We ran r2SCAN on Ti<sub>4</sub>Ru<sub>2</sub>Fe<sub>4</sub>Ir<sub>2</sub>Zn<sub>3</sub>Ga in #42 (remark: doubtful: it includes the strain energy of another functional's geometry) and found that its Ti<sub>2</sub>RuFe<sub>2</sub>IrGa<sub>2</sub>–Ti<sub>2</sub>RuFe<sub>2</sub>IrZn<sub>2</sub> mixing energy (P-4m2 endmembers as reference) is 3.441 meV per atom.